DFT results

Compound & Space group & System & Functional & Remark & Result \\
\hline
ordered Hf$_{0.5}$Zr$_{0.5}$O$_2$ & Pc, monoclinic & fluorine–hydrogen defect pair ($\mathrm{F_{O}}$–$\mathrm{H_{i}}$), 1Hf+2Zr-coordinated O site (mean 2.11 Å), net spin polarization 1 μB in the +1 charge state and 0 μB in the 0 charge state, +1 state taken in its metastable configuration & DFT (r2SCAN) & one charge is never the lowest (negative U); from an extrapolated curve; such values missed their lab check & lattice relaxation energy in charge state +1, starting from the relaxed structure of charge state 0 1.39 eV; electron–phonon coupling strength (Huang–Rhys factor) in charge state +1, from the geometry of charge state 0 40 \\
the reaction MoF6* + Zn* → MoF5* + ZnF* on Mo(110) precovered with 14.3 Zn per nm² & - & 1.12 nm² cell & harmonic transition-state theory on r²SCAN+rVV10//rev-vdW-DF2 & the same calculation in rev-vdW-DF2 missed its lab check on clean surfaces' barriers; the barrier may be too low, as DFT didn't follow the whole path; DFT didn't follow the whole path; may be too fast, as any rise to the separated fragments isn't counted & log10(k$_f$/s⁻¹) at 200 °C, per site at unit coverages 11.2; log10(k$_f$/s⁻¹) at 300 °C, per site at unit coverages 11.3; log10(k$_f$/s⁻¹) at 400 °C, per site at unit coverages 11.3 \\
monolayer of WS2 & - & one impact of a neutral 25 eV Ar atom, incident along the normal, aimed at a point 0.1 Å from the highest W atom, on a line that passes 1.77 Å from S at the top and 1.80 Å from S at the top, slab at 0 K, at the moment of the greatest force on the projectile & PBEsol on r²SCAN geometries & not checked against measurements; one trajectory, not a mean & potential energy relative to the slab at rest and the projectile at infinity 16.94 eV \\
W(110)-(2×1) with 0.5 ML of O in threefold hollow sites & - & surface W atom (bonded to 2 O and 10 W, and to O of the adsorbate; 1.1 Å below the adsorbate-free surface's top heavy atom; one of 2 alike) beside reacted MoO2Cl2 (split into ClMoO2 (on W) and Cl (on W)), coverage 0.88 × 10¹⁴ cm⁻² & r²SCAN+rVV10 & other products may be lower & minimum bond distance r$_{min}$(W–O) 2.03 Å; longest W–O bond length 2.09 Å; minimum W–W bond length 2.70 Å; maximum bond distance r$_{max}$(W–W) 3.18 Å; W(surface)-O(adsorbate) bond distance 2.19 Å \\
SiH$_2$CH$_3$(ads) on Si-terminated t-MoSi$_2$(112) (Mo precoverage = 19.4 nm⁻²) & - & cell cross-section 1.24 nm^2 & rev-vdW-DF2 & this method missed its lab check on clean surfaces; the surface itself rearranges; the layer rearranges into a lower form than its reference; an adsorbed state may be short-lived & formation energy relative to CH$_4$(g), SiH$_4$(g) and H$_2$(g) -2.66 eV; weakening of adsorption relative to the clean surface (positive if weaker) -2.04 eV \\
elemental tantalum (Ta) & P4$_2$/mnm, tetragonal & substitutional lithium (LiTa), energetically preferred site among the inequivalent ones & PBEsol on r²SCAN geometries & not checked against measurements & solution energy of Li relative to bulk Li 1.49 eV \\
acid hydrolysis of the W–N bond by aqueous H$_3$O⁺ in the WO$_2$(OH)-NHWO$_2$OH cluster model of an oxidized tungsten nitride surface & - & explicit solvation by 3 extra waters, 1 molar etchant, hydrolytic mechanism & ωB97M-V/C-PCM//B3LYP-D4 & this method missed its lab check; includes the metal's uptake of water; the metal may hold too few waters; forms with a further bridge, which can be much lower, were left out & relative Gibbs energy of the pre-reactive complex (25 °C, separated reactants as zero) -77.7 kJ mol⁻¹; free energy change from the separate reactants to the W-N bond-breaking transition state at 25 °C -24.6 kJ mol⁻¹; ΔG$_{PC}$ relative to isolated reactants (T = 25 °C) -113.3 kJ mol⁻¹ \\
amorphous InGaZnO_x (In/Ga/Zn molar ratio 1/4/1) & - & O atom (bonded to 1 In and 2 Ga; 3.48 Å from the defect) at interstitial H (charge -1; as a hydroxyl; nearest metals Ga at 2.4 Å, In at 2.7 Å, Ga at 3.0 Å, Ga at 3.3 Å and Ga at 3.4 Å) & DFT (r2SCAN) & not checked against measurements; a learned potential made the glass; metals trap two of the electrons, and in HSE06 such forms are almost never as stable as charge +1; includes a lasting rearrangement of the glass; without the cell's charged background, about 0.2 eV higher per unit of positive charge; with the core hole its sign may differ & O 1s BE shift (initial state only) vs. mean O BE of the defect-free film -0.24 eV; defect-induced initial-state shift in the O 1s binding energy of the same atom 0.05 eV \\
α-cristobalite SiO$_2$(101) surface with 4.9 single silanol groups per nm² & - & Si atom (in CH5O3Si; bonded to H, O and C, and to O of the surface) of the adsorbed product of the step O-SiH2Me* + O3 → O-SiHMe(OOOH)* (earlier: SiH3Me binds at O-H and loses H as H2), coverage 0.61 × 10¹⁴ cm⁻² & PBEsol ΔSCF on r²SCAN+rVV10 geometries & not checked against measurements; the product may have lower forms & core-level Si 2p3/2 binding-energy shift (relative to Si bonded to 3 H and C in gaseous SiH3Me) 0.65 eV \\
reaction of Ir(hfac)(CO)$_2$ with Al(CH$_3$)$_3$ in the gas phase to give Ir(CH$_3$)(CO)$_2$ and Al(hfac)(CH$_3$)$_2$ & - & hfac: hexafluoroacetylacetonate & transition-state theory with Eckart tunneling on r²SCAN-D4//ωB97X-D3(BJ) & not checked against measurements; overstated, as the saddle lies below the reactants; the pair may be trapped as a complex & log₁₀ of the second-order rate constant (cm³ molecule⁻¹ s⁻¹) in the infinite-pressure limit at 100 °C -17.5; log₁₀ of the second-order rate constant (cm³ molecule⁻¹ s⁻¹) in the infinite-pressure limit at 200 °C -17.1; log₁₀ of the second-order rate constant (cm³ molecule⁻¹ s⁻¹) in the infinite-pressure limit at 300 °C -16.8; log₁₀ of the second-order rate constant (cm³ molecule⁻¹ s⁻¹) in the infinite-pressure limit at 400 °C -16.6 \\
monoclinic hafnium(IV) oxide & P2$_1$/c, monoclinic & arsenic dopant on an oxygen site (AsO), O_3c site, defect charge +1, As relaxed to an interstitial-like position next to the vacated site, without scattering by free carriers, averaged over x, y and z & HSE06 (partly with r²SCAN force constants) + T-matrix and Boltzmann transport & the same calculation in r2SCAN missed its lab check on dopants that give free carriers; the defect's scattering is probably a little low; the host's anharmonic force constants fit less well than usual & lattice thermal conductivity at 300 K for a defect concentration of 1 × 10¹⁷ cm⁻³ 13.0 W/mK; lattice thermal conductivity at 300 K for a defect concentration of 1 × 10¹⁸ cm⁻³ 13.0 W/mK; lattice thermal conductivity (LTC) with 1 × 10^19 defects/cm^3 at T = 300 K 12.4 W/mK; lattice thermal conductivity at 300 K for a defect concentration of 1 × 10²⁰ cm⁻³ 9.36 W/mK; lattice part of the thermal conductivity at 300 K with 1 × 10²¹ defects per cm³ 4.52 W/mK \\
reaction Si$_2$H$_6$* → 2 SiH$_3$* on Si-terminated C54-TiSi$_2$(111) precovered with 10.3 CH$_3$ per nm² & - & cell cross-section 1.36 nm^2 & rev-vdW-DF2 & the layer has a lower arrangement that the search missed; the barrier may be too high, as the path starts above the reactants' lowest state; the surface itself rearranges; the program warned about an electronic state; counts from the reactant's rearranged layer; the top may be too high, as its layer is in a higher form than the reactant's; may include a further rebuilding of the surface; the barrier may be too low, as DFT didn't follow the whole path & d(Si–Si) at the saddle point for the bond being cleaved 4.33 Å; absolute value of the transition-state imaginary frequency, frozen slab 48 cm⁻¹; net atomic Bader charges summed over the adsorbate in the transition state -0.14 e; ΔE$_{ZPE}$‡ for the forward reaction -0.16 eV \\